ordered Cd₀.₂₅Hg₀.₇₅Se (space group P4̄3m, No. 215) by PBE → density 6.991 g cm⁻³, nearest-neighbor distance averaged over all atoms 2.700 Å, unit-cell edge length a 6.254 Å, mean separation ⟨d⟩ between mercury and its 4 closest neighbors 2.714 Å, mean separation ⟨d⟩ between cadmium and its 4 closest neighbors 2.692 Å
BaSr₂Zr₂Nb₂O₁₂ (space group R3m, No. 160) by PBE (remark: doubtful: it includes the strain energy of another functional's geometry) → enthalpy of mixing ΔH_mix from the R3̄m end members Sr₃Zr₂Nb₂O₁₂ and Ba₃Zr₂Nb₂O₁₂ -1.343 meV atom⁻¹
Ba₂ZrTiO₆ (space group Fm3̄m, No. 225) by PET-OMAD-S (machine-learned potential) → θ_D^el 551.1 K
sudovikovite (PtSe₂), nanosheet, number of layers: 3 by optB88-vdW → cleavage energy E_cl 0.5 J m⁻²
TiSi₂O₆ (space group C222, No. 21), neutral Vac_Si, 36-atom cell, μ_i = μ_i(pure element) by PBEsol (remark: doubtful) → formation energy E_f 13.3 eV
Li5VP2O9 (space group I4/mcm), neutral Li interstitial, 34-atom cell, from the pure elements by r2SCAN (remark: doubtful: it includes the strain energy of another functional's geometry) → formation energy E_f -1.0 eV
ScN, slab model of the (001) surface, thickness ≈ 11 Å by HSE06 → E_vac − E_VBM 4.1 eV
Fe₄Sb₃AsS₄ (space group P1, No. 1) by PBE → directional harmonic mean hole mass ⟨1/m_h*⟩⁻¹ 1.000 m_e